Simulation summary

With PBEsol ΔSCF on HSE06 geometries, we obtain for a Si atom (bonded to 3 Si at 2.35 to 2.52 Å; 2.1 Å from the defect's centre; 8.6 Å into the Si from the interface) at a Si vacancy (charge 0; 7.6 Å into the Si from the interface) in a stack of SiO<sub>2</sub> on Si(001) with in-plane ε<sub>xx</sub> = ε<sub>yy</sub> = +1.5% (tensile) (remark: atoms' shifts narrowly missed their lab check; one small model of the interface; the frozen core made Si's shifts 12% too large in test molecules) a core-level Si 2p binding-energy shift (relative to the mean line inside the Si without the defect) of 0.14 eV, an initial-state part of the Si 2p shift (relative to the mean line inside the Si without the defect) of 0.50 eV and a final-state (screening) part of the Si 2p shift (relative to the mean line inside the Si without the defect) of -0.36 eV. With r2SCAN ΔSCF on HSE06 geometries, we obtain for a Si atom (bonded to 1 F at 1.59 Å, 1 O at 1.64 Å and 2 Si at 2.34 Å; bonded to the added F; 0.5 Å into the Si from the Si/SiO2 interface at the channel's upper face) at a Si dangling bond (backed by two Si and one O) with added F (charge 0; 0.2 Å into the amorphous SiO2 from the Si/SiO2 interface at the channel's upper face) in a stack of HfO2/nitrided SiO2 on Si(001) (remark: atoms' shifts narrowly missed their lab check; one small model of the interface; the frozen core made Si's shifts 12% too large in test molecules) a core-level Si 2p binding-energy shift (relative to the mean line inside the Si without the defect) of 1.97 eV. With HSE06 ΔSCF on r2SCAN geometries, we obtain for interstitial H paired with a Si-on-Hf antisite defect in hafnon (hafnium(IV) silicate) (charge +1, atom: Si with 5 O at 1.69 to 1.96 Å and 1 Si at 2.53 Å, part of the defect) (remark: such values missed their lab check; the frozen core may make Si's shifts 10 to 20% too large) a core-level Si 2p binding-energy shift (relative to the perfect crystal) of 2.72 eV. With r2SCAN ΔSCF on HSE06 geometries, we obtain for a Si atom (bonded to 2 O at 1.60 to 1.90 Å, 1 C at 1.90 Å and 1 Si at 2.44 Å; 1.6 Å from the defect's centre; 0.6 Å into the amorphous SiO2 from the interface) at an O vacancy with added H (charge +1; 0.7 Å into the amorphous SiO2 from the interface) in a stack of SiO<sub>2</sub> layer on the 4H-SiC(11-20) surface (remark: atoms' shifts narrowly missed their lab check; one small model of the interface; the passivant doesn't stay bonded at the defect; the frozen core made Si's shifts 12% too large in test molecules) a core-level Si 2p binding-energy shift (relative to the same atom without the defect) of 0.54 eV. Calculations on a Si atom (bonded to 4 N at 1.66 to 1.85 Å; 2.8 Å from the defect's centre; 4.5 Å into the amorphous Si3N4 from the other interface) at a Si dangling bond (backed by three N) with Sb in place of the Si (charge +1; spin moment 1 μB; 6.7 Å into the amorphous Si3N4 from the interface) in a stack of SiO<sub>2</sub>-on-Si<sub>3</sub>N<sub>4</sub> structure with PBEsol ΔSCF on HSE06 geometries (remark: atoms' shifts narrowly missed their lab check; one small model of the interface; the mean of any spin-split line; the frozen core made Si's shifts 12% too large in test molecules) yield a core-level Si 2p binding-energy shift (relative to the mean line inside the amorphous Si3N4 without the defect) of 0.22 eV. With HSE06 ΔSCF, we obtain for a Si atom (bonded to 1 P at 2.29 Å and 3 Si at 2.36 to 2.44 Å; bonded to the added P; 1.7 Å into the Si from the interface) at a Si dangling bond (backed by three Si) with P in place of the Si (charge 0; 0.7 Å into the Si from the interface) in a stack of Al<sub>2</sub>O<sub>3</sub> layer on the (001) surface of silicon (remark: atoms' shifts narrowly missed their lab check; one small model of the interface; the frozen core made Si's shifts 12% too large in test molecules) a core-level Si 2p binding-energy shift (relative to the same atom without the defect) of 0.54 eV. Calculations on Ir on Si's site in 4H-SiC (P63mc) (4H polytype, charge +1, on the Si site with 4 C at 1.88 to 1.89 Å, atom: Si with 4 C at 1.87 to 1.90 Å, 3.1 Å from the defect) with PBEsol ΔSCF on r2SCAN geometries (remark: such values missed their lab check; the frozen core may make Si's shifts 10 to 20% too large) yield a core-level Si 2p binding-energy shift (relative to the same site in the perfect crystal) of 0.32 eV and a core-level Si 2p binding-energy shift (relative to the mean over Si's sites in the perfect crystal) of 0.29 eV. Calculations on a Si atom (bonded to 4 O at 1.59 to 1.71 Å; 2.1 Å from the defect's centre; 1.6 Å into the amorphous SiO2 from the interface) at an O vacancy (charge +2; 0.3 Å into the amorphous ZrO2 from the interface) in a stack of a-ZrO<sub>2</sub> on a-SiO<sub>2</sub> with HSE06 ΔSCF (remark: atoms' shifts narrowly missed their lab check; one small model of the interface; includes a wider rearrangement of the stack; atoms move off their sites; the frozen core made Si's shifts 12% too large in test molecules) yield a core-level Si 2p binding-energy shift (relative to the mean line inside the amorphous SiO2 without the defect) of 1.44 eV.